DFT results

Q: What does revPBE give for CsCl-type RuSi (Pm-3m)?
A: The transverse sound velocity vt of the polycrystalline aggregate is 3.448 km s⁻¹ and the θD from elastic constants is 490.6 K.

Q: What does PBE+U give for Li2NbO6V (#146)?
A: The reciprocal of the direction-averaged inverse hole effective mass is 2.345 m₀.

Q: What does r2SCAN+D3(BJ) give for NbW3S7Se (P3m1) (+0.8% uniaxial strain along [11-20])?
A: The unit-cell edge length a is 3.225 Å, the lattice constant c is 24.76 Å, the density is 7.024 g/cc, the mean NN distance is 2.429 Å, the shortest S nearest-neighbour distance is 2.405 Å and the maximum first-shell bond length around sulfur is 2.450 Å.

Task: estimate the PBE+D3(BJ) result for IMoP (#187) (at 6 GPa).
Answer: DOS near EF (about ±0.2 eV) 0.566 states/eV per atom

Q: What does DFT-PBEsol give for CoPd (#187)?
A: The mean atomic volume is 13 A^3/atom.

Q: What does DFT-PBEsol give for Mn3Co4Ni (Amm2)?
A: The calculated band gap is 0.0 eV.

Q: What does DFT-PBEsol give for hafnium oxide (HfO2) (#136) (on the lattice of RuO2)?
A: The mean NN distance is 1.927 Å and the avg. NN distance at the Hf site (6 neighbors) is 1.957 Å.

Q: What does DFT-PBEsol give for H2Pd2Th (#191)?
A: The calculated band gap is 0.0 eV.

Task: estimate the HSEsol result for PdS4Ti (#10) (remark: doubtful: the step to a band edge, which was taken from another method's bands, may not hold here).
Answer: calculated band gap 0.4 eV

Q: What does WC+SOC give for CGe2Si2Sn (#156) (remark: doubtful)?
A: The DOS near EF (about ±0.4 eV) is 0.133 states/eV per atom.

Task: estimate the DFT-PBE result for GaN6Y5 (#8).
Answer: calculated band gap 1.0 eV

Q: What does DFT-PBE give for ordered Sn0.375Ge0.625 (#156)?
A: The mean atomic volume is 29 A^3/atom.

Q: What does DFT-PBE give for HfN3Nb2 (#164)?
A: The unit-cell edge length a is 3.150 Å, the lattice constant c is 7.730 Å, the density is 10.15 g/cc and the mean NN distance is 2.223 Å.

Task: estimate the DFT-r2SCAN result for Al3As8B5 (#8) (+1% biaxial strain in the (010) plane).
Answer: DOS near EF (about ±0.4 eV) 0.079 states/eV per atom, total energy per atom referenced to zero strain 2.478 meV per atom and direction-averaged in-plane stress σip (positive for tension) 2.185 GPa

Task: estimate the AM05 result for GeO4Ti (#149) (+1% biaxial strain in the (0001) plane) (remark: doubtful).
Answer: reciprocal of the direction-averaged inverse hole effective mass 2.371 m₀

Q: What does DFT-r2SCAN give for As3Ga7Sb4 (#8)?
A: The avg. NN distance at the Ga site (4 neighbors) is 2.572 Å.

Q: What does PW91 give for Co3FeMnPd3 (#47) (+4.5% shear strain between [100] and [001])?
A: The DOS near EF (about ±0.2 eV) is 1.129 states/eV per atom, the spin polarisation near the Fermi level is -16.76 % and the largest local spin magnetic moment μ_spin is 2.997 μB.

Q: What does MACE-MPA-0 (machine-learned potential) give for Li2GeWO6 (P4/m)?
A: The mean atomic volume is 11 A^3/atom.

Task: estimate the DFT-PBE result for PdNiGe2 (Pmn21) (-0.8% biaxial strain in the (010) plane).
Answer: maximum first-shell bond length around germanium 2.927 Å and out-of-plane strain ε⊥ for the (010) orientation 0.932 %

Q: What does rev-vdW-DF2 give for NbS2Te2W (#187) (-1.2% biaxial strain in the (0001) plane)?
A: The out-of-plane strain ε⊥ for the (0001) orientation is 0.634 %.

Q: What does DFT-PBE give for BST50 (BaSrTi2O6) (#8)?
A: The unit-cell edge length a is 5.680 Å, the b-axis lattice constant is 5.659 Å, the lattice constant c is 8.034 Å, the density is 5.358 g/cc, the mean NN distance is 2.050 Å and the ∠(a, c) of the conventional cell is 90.35 °.

Q: What does PBE+D3(BJ) give for Hf2ZrSSe5 (P3m1) (-0.8% biaxial strain in the (0001) plane)?
A: The minimum optical phonon frequency ω_min at the Γ point (imaginary modes negative) is 20.56 1/cm.

Task: estimate the DFT-r2SCAN result for Al2HfO6Sr (#155).
Answer: mean atomic volume 10 A^3/atom

Task: estimate the GW (G₀W₀@PBE) result for ClCsI2Sn (#47) (-1% uniaxial strain along [010]).
Answer: calculated band gap 2.6 eV

Q: What does DFT-r2SCAN give for B2 InPd?
A: The C44 is 55.72 GPa, the Voigt-Reuss-Hill Poisson ratio ν_VRH is 0.383, the polycrystalline longitudinal sound velocity is 4.122 km s⁻¹, the transverse sound velocity vt of the polycrystalline aggregate is 1.798 km s⁻¹ and the θD from elastic constants is 232.8 K.

Task: estimate the DFT-PBE result for Ni2SSc2Sn (#160) (remark: doubtful: it includes the strain energy of another functional's geometry).
Answer: E_f -0.7 eV atom⁻¹

Q: What does DFT-PBEsol give for an atomically thin sheet of ReSSe?
A: The work function is 4.2 eV.

Q: What does DFT-PBE give for ErLiV (#186)?
A: The unit-cell edge length a is 9.290 Å and the lattice constant c is 6.778 Å.

Q: What does DFT-r2SCAN give for Hf3Si3P8 (C2)?
A: The mean atomic volume is 20 A^3/atom.

Q: What does PBE+D3(BJ) give for titanium disulfide (TiS2) (#164)?
A: The DOS near EF (about ±0.2 eV) is 0.179 states/eV per atom, the Fermi-surface average of vF is 3.292 10⁵ m/s, the VRH shear modulus G is 35.58 GPa, the modulus of elasticity (Hill average) is 84.84 GPa, the C11 is 147.7 GPa and the C12 is 28.61 GPa.

Task: estimate the PW91 result for Cr2FeRuN (P4/mmm) (+2% biaxial strain in the (110) plane).
Answer: DOS near EF (about ±0.2 eV) 1.252 states/eV per atom

Task: estimate the PET-MAD-S 1.6 (machine-learned potential) result for Cd2HgZn2S5 (Cm) (remark: without LO-TO splitting).
Answer: highest phonon wavenumber at q = 0 (without LO–TO splitting) 316 1/cm